Computed values

Crystal	Symmetry	Case	Method	Remark	Enthalpy of formation [eV/atom]	experimental value
TaHf$_{2}$NbC$_{4}$	Pmmm, #47	-	PBEsol	-	0.09	-
BiSbSe$_{3}$	-	freestanding sheet	PBE	-	-0.32	-
Al$_{4}$PAs$_{2}$Sb	R3m, #160	-	SevenNet-l3i5 (machine-learned potential)	-	-0.42	-
Al2B4N5P	P3m1	-	PET-MAD-S 1.6 (machine-learned potential)	doubtful: it includes the strain energy of another functional's geometry	-0.45	-
Cd$_{2}$SSe	P3m1, #156	-	TPSS	-	-0.60	-
wurtzite cadmium(II) telluride	P6$_{3}$mc, #186	-	LDA	-	-0.28	CdTe (F-43m): formation enthalpy -102 kJ/mol (293 K)
HfV	P$\bar{6}$m2, #187	-	PBEsol	-	0.39	-
HfMoN$_{2}$	P$\bar{3}$m1, #164	-	revTPSS	doubtful: it includes the strain energy of another functional's geometry	-0.92	-
yttrium orthoscandate	R$\bar{3}$c, #167	-	PBE	doubtful: it includes the strain energy of another functional's geometry	-3.46	-
Al$_{3}$V$_{3}$N$_{8}$	Pm, #6	-	SevenNet-l3i5 (machine-learned potential)	-	-0.87	-
CoHfF6	Fm-3m	-	r²SCAN	-	-3.30	-
W3MoTe8	P-6m2	-	LDA	doubtful: it includes the strain energy of another functional's geometry	-0.13	-
K$_{2}$AuAsCl$_{6}$	Fm$\bar{3}$m, #225	-	PET-MAD-S 1.6 (machine-learned potential)	-	-1.23	-
Ga4TeSe2S	P3m1	-	LDA	-	-0.52	-
PtNi3Al4	R3	-	WC	doubtful: it includes the strain energy of another functional's geometry	-0.73	-
GeWO$_{5}$	Amm2, #38	-	PBE	doubtful: it includes the strain energy of another functional's geometry	-1.68	-
RuNiGe$_{4}$	R$\bar{3}$m, #166	-	SCAN	doubtful: it includes the strain energy of another functional's geometry	-0.18	-
Mo$_{2}$S$_{3}$Se	P$\bar{6}$m2, #187	P$\bar{6}$m2-ordered, unlike-pair fraction 15%	PET-MAD-S 1.6+D3(BJ) (machine-learned potential)	-	-0.99	-
zinc monosulfide	P6$_{3}$/mmc, #194	initial symmetry P63/mmc	LDA	doubtful: it includes the strain energy of another functional's geometry	-0.62	ZnS (phase not stated): formation enthalpy -205.6 kJ/mol (298 K)
GaAlNAs	P3m1	-	PBE	-	-0.23	-
KPbCl$_{3}$	Pm$\bar{3}$m, #221	-	vdW-DF-cx	-	-1.74	-
SnCdO$_{2}$	-	freestanding sheet	PBE+D3	doubtful: it includes the strain energy of another functional's geometry	-0.87	-
Li$_{4}$Co$_{3}$Si	R32, #155	-	PBE	-	-0.01	-
KAgTe	P4/nmm, #129	-	SCAN	doubtful: it includes the strain energy of another functional's geometry	-0.70	-
WTi$_{3}$O$_{8}$	P2/m, #10	-	TPSS	doubtful: it includes the strain energy of another functional's geometry	-2.73	-
Zr$_{9}$Ni$_{2}$P$_{4}$	P4/mbm, #127	-	PBE	-	-1.01	-
RbScHf$_{2}$O$_{6}$	Amm2, #38	-	PBE	-	-3.11	-
CoPdPAs	Pmm2	-	revTPSS	doubtful: it includes the strain energy of another functional's geometry	-0.27	-
ScGaN2	P4/mmm	-	PET-OMat-S (machine-learned potential)	-	-0.93	-
L12 MgAg3	Pm-3m	-	PET-MAD-S 1.6 (machine-learned potential)	-	-0.12	-
DyFePb	Pnma, #62	-	PBE	-	-0.07	-
NbW	Cmmm, #65	-	SevenNet-0 (machine-learned potential)	-	-0.13	-